First-principles data

Q: What does vdW-DF give for PbZrO3 (Amm2) ((001) in-plane biaxial strain of -2%)?
A: The hole mass (harmonic mean over directions) is 0.625 m_e.

Q: What does optB88-vdW give for ordered Mo0.25W0.75S2 (Imm2) ((001) in-plane biaxial strain of -1.6%)?
A: The hole mass (harmonic mean over directions) is 0.609 m_e.